Simulation summary

- VMnFeSi (space group F-43m), (1 1 1) surface, outermost layer Mn, subsurface Si: r²SCAN work function Φ 3.60 eV
- Sc4TiN4 (space group I4/m), (1 1 0) surface, outermost layer Ti, subsurface ScN: r²SCAN work function Φ 2.81 eV
- YMn6Ge6 (space group P6/mmm), (0001) surface, outermost layer half a plane of Ge, subsurface Ge: r²SCAN work function Φ 5.01 eV
- ZnCrN2 (space group Pna21), (0 0 1) surface, outermost layer N, subsurface N and ZnCr: r²SCAN work function Φ 5.12 eV
- Sr2PtIn2 (space group C2/m), (100) surface, ending in In over Sr and In: r²SCAN work function Φ 3.18 eV
- FeV2Se4 (space group Cm), (2 0 -1) surface, outermost layer Se, subsurface Se and Fe: r²SCAN work function Φ 5.45 eV
- LaCrGe3 (space group P63/mmc), (10-11) surface, outermost layer 2 Ge, subsurface Cr: r²SCAN work function Φ 4.80 eV
- Sr2Pd2In (space group C2/c), (0 0 1) surface, outermost layer half a plane of In, subsurface Sr: r²SCAN work function Φ 2.91 eV
- KCu4S3 (space group P4/mmm), (1 0 2) surface, outermost layer Cu, subsurface Cu and S: r²SCAN work function Φ 4.65 eV
- La2RuPd3Ge4 (space group P-4m2), (0 0 1) surface, outermost layer Pd, subsurface 2 Ge: r²SCAN work function Φ 4.51 eV
- zirconium disilicide (space group Fddd), (0 1 0) surface, outermost layer Si, subsurface Zr: r²SCAN work function Φ 3.84 eV; vs measured: ZrSi2 (Cmcm): work function 3.95 eV
- Ru2FeAl (space group Fm-3m), (110) surface, ending in Ru2FeAl over Ru2FeAl: r²SCAN work function Φ 4.79 eV
- Ba10Al3Ge7 (space group P63/mcm), (10-10) surface, outermost layer 2 Ge, subsurface 2 Ba: r²SCAN work function Φ 2.99 eV
- platinum digermanide (space group Pnnm), (1 0 1) surface, outermost layer Ge, subsurface Pt: r²SCAN work function Φ 4.71 eV
- Ba8Pt3P (space group R-3m), (0001) surface, outermost layer 4 Ba, subsurface Pt3P: r2SCAN+rVV10 work function Φ 2.72 eV
- Y7Rh3 (space group P63mc), (10-10) surface, outermost layer Y, subsurface 2 Y: r²SCAN work function Φ 2.89 eV